Compound & System & Functional & Remark & Result \\
\hline
a single Zn adatom at an A step (with a square microfacet) of Ru(0001) & - & transition-state theory on RPBE with PBEsol's prefactor & the same calculation in r2SCAN+rVV10 missed its lab check on barriers; only a scale, as the barrier is under 3 kT & step-down hop rate per path at 100 °C 9.5e+10 s⁻¹; step-down hop rate per path at 250 °C 2.2e+11 s⁻¹; step-down hop rate per path at 400 °C 3.6e+11 s⁻¹ \\
the gas-phase dissociative ionization e⁻ + PhNMe2 → Ph + NMe2⁺ (rearranged) + 2 e⁻ & parent molecule: N,N-dimethylaniline & B2GP-PLYP-D3(BJ)//ωB97X-D3(BJ) & this method's mean absolute error is over its lab check's limit & E$_{th}$ (thermochemical, 0 K) 9.73 eV \\
amorphous InGaZnO_x (In/Ga/Zn molar ratio 10/1/1) & O atom (of a hydroxyl; neighbours In at 2.15 Å (which has 5 O), In at 2.16 Å (5 O), In at 2.33 Å (6 O); H at 0.968 Å; 0.97 Å from the defect) at interstitial H (charge +1; as a hydroxyl; nearest metals In at 2.7 Å, In at 2.7 Å, In at 2.9 Å, Zn at 3.1 Å and In at 3.1 Å) & r2SCAN with a full core hole & such values missed their lab check; a learned potential made the glass & change in oxygen K-edge X-ray absorption onset energy from that of the same atom without the defect 2.36 eV; shift of the intensity-weighted mean energy of the O K-edge absorption vs. the same atom with the defect absent 0.95 eV \\
amorphous In-Ga-Zn oxide (In:Ga:Zn = 1:1:2) & O atom (bonded to 2 In, 1 Ga and 1 Zn; 2.91 Å from the defect) at an O vacancy (charge 0; the missing O was bonded to 1 Ga and 3 Zn; nearest metals Ga at 1.4 Å, Zn at 1.7 Å, Zn at 1.7 Å, Zn at 2.3 Å and Zn at 3.3 Å) & r²SCAN & not checked against measurements; a learned potential made the glass; with the core hole its sign may differ & O 1s binding energy shift in the initial-state approximation, relative to the O mean in the pristine film -0.04 eV; O 1s binding energy shift in the initial-state approximation, relative to the same atom without the defect -0.10 eV \\
nitrogen on the oxygen site with added hydrogen near the interface of a-SiO$_{2}$ on a-InGaZnO$_{4}$ & 1.3 angstroms inside the SiO$_{2}$ (amorphous) from interface 1 & HSE & one site in one model; not checked against measurements & energy of reaction for passivation, atoms referenced to H$_{2}$ molecules, Fermi energy at midgap of a-InGaZnO$_{4}$ (negative = exothermic) -2.76 eV \\
alpha-beryllium oxide & ($\mathrm{F_{O}}$ + $\mathrm{F_{O}}$) complex, most stable geometry for each charge state & HSE & the pair may not be bound; not checked against measurements & (0/+2) charge transition level above the VBM 6.75 eV; ∂(ε(+2/0) − E$_{VBM}$)/∂P 10 meV/GPa; pressure derivative of the (+2/0) level depth below the conduction-band minimum 40 meV/GPa \\
CFO* → CF* + O* on Pt(111) & - & non-spin-polarized r2SCAN+rVV10//rev-vdW-DF2 & the same calculation in rev-vdW-DF2 missed its lab check; these minima needn't be the lowest & forward reaction barrier relative to the local minimum directly before the TS 2.177 eV; reverse activation energy relative to the adjacent product-side local minimum 1.119 eV \\
β-Si3N4(0001) with 6.0 NH2 and 6.0 NH per nm² & band of the symmetric N-H stretch of hydrogen-bonded NH2 bonded to Si (one mode per cell) at the reacting site after the step N-H* + Si(nPr)(OMe)3 → N-Si(nPr)(OMe)2* + MeOH, 1.5 nm² cell & GGA-PBEsol & not checked against measurements; the product may have lower forms & IR band intensity per simulation cell (electric field along the surface normal) 15 km/mol \\